Computed values

Calculations on Ba2CoIrGa6 (space group R-3m, No. 166) with r2SCAN meta-GGA yield a g(EF) of 0.26 per eV per atom.
Calculations on La2IrAgZn (space group P2_1/m, No. 11) with r2SCAN meta-GGA yield a Vzz at the Ag nucleus of 7.80 ×10²¹ V/m², an asymmetry parameter of the electric field gradient at Ag of 0.44, a Vzz at the Zn nucleus of -6.29 ×10²¹ V/m², an asymmetry parameter of the electric field gradient at Zn of 0.13, a magnitude of CQ(Zn) of 18.6 MHz and a highest pure quadrupole resonance frequency of zinc of 5.55 MHz.